DFT results

amorphous HfO2 with 6.7 OH/nm², reaction [C6H6N]* + LaCp3 → C5H5* + [C6H6N]La(C5H5)2 (LaCp3 = tris(cyclopentadienyl)lanthanum) at a full inhibitor layer of aniline (bound by aniline + OH* → C6H6N* + H2O; 4.2 per nm²), 1.19 nm² cell
functional: HSE06-D3(BJ)//r²SCAN+rVV10
remark: not checked against measurements; from a constrained structure, not a true saddle; one patch of a glass that a learned potential made; the constraint may raise the top
transition-state energy (relative to the separated reactants): 1.47 eV
activation barrier (from the adsorbed state): 2.40 eV